crystal & symmetry & case & method & remark & result \\
\hline
Cd$_2$Hg$_2$SeTe$_3$ & Pmm2 & As substitutional on Te (site 1 of 2), sublattice concentration 1/12 & LDA & doubtful: it includes the strain energy of another functional's geometry & substitutional energy 0.80 eV \\
strontium iridium nickel oxide Sr$_2$IrNiO$_6$ & I4/m & (100) facet, 5.5 Å thick film & r2SCAN & - & ionization potential 5.03 eV \\
Pd6BBi2 & Fm-3m & (111) surface, 19.3 Å film & vdW-DF & - & electronic DOS in a window of about ±0.2 eV centered on the Fermi energy 0.499 states/eV per atom \\
zirconium titanium palladium telluride Zr$_2$TiPdTe$_8$ & Pm & isolated sheet, thickness 1 layer & rVV10 & - & work function 4.82 eV \\
HfZr6N7 & C2/m & neutral Hf-on-Zr antisite (site 3 of 3), 28-atom cell & r2SCAN & - & average outward displacement of the defect's nearest neighbors -0.039 Å; greatest distance moved by any host atom 0.043 Å \\
Magnéli phase tetratitanium heptoxide & - & vanadium substitutional on Ti (site 4 of 4), sublattice concentration 1/16 & r2SCAN & - & length of lattice vector a 5.597 Å; unit-cell parameter b 6.890 Å; cell length c 7.102 Å \\
titanium vanadium nitride TiVN & P3m1 & (11-20) facet, 4.3 Å thick film & PBEsol+DMFT & - & calculated bandgap energy 0.00 eV \\
pentacopper silicide (Cu$_5$Si) & Cm & neutral missing Cu atom (site 1 of 5), 36-atom supercell, Cu-rich conditions & MS-B86bl & doubtful: it includes the strain energy of another functional's geometry & defect formation enthalpy ΔH$_f$ 0.78 eV \\
GaAl$_2$AsSb$_2$ & I-4m2 & - & PET-OMAD-S+D3(BJ) (machine-learned potential) & without LO-TO splitting & highest phonon wavenumber at q = 0 (without LO–TO splitting) 353 cm-1 \\
Sr$_2$SbBr & R-3m & (11-20) facet, 11.9 Å thick film & HSE06 & - & calculated bandgap energy 1.24 eV \\
rhombohedral sodium azide & - & neutral Na self-interstitial, 32-atom supercell, N-rich conditions & LDA & doubtful: it includes the strain energy of another functional's geometry & defect formation enthalpy ΔH$_f$ 2.96 eV \\
CoPt$_2$Pd intermetallic & R-3m & (11-20) facet, 4.1 Å thick film & PBEsol & - & net spin moment 0.91 μB per atom \\
Mo2WAl & P4/mmm & - & PBEsol & - & average volume per atom 15.2 A^3/atom \\
barium copper oxide BaCu$_2$O$_3$ & Cmmm & - & r2SCAN & - & length of lattice vector a 3.980 Å; unit-cell parameter b 11.54 Å; cell length c 3.899 Å \\
strontium technetium oxide SrTcO$_3$ & - & (110)-oriented slab, thickness t ≈ 10 Å (ordered-cell indices) & HSEsol & - & electron affinity χ 2.85 eV \\
MoPt$_5$Cu$_4$ intermetallic & P4/mmm & (110) facet, 7.8 Å thick film & HSEsol & doubtful: it includes the strain energy of another functional's geometry & surface energy γ 2.28 J/m2 \\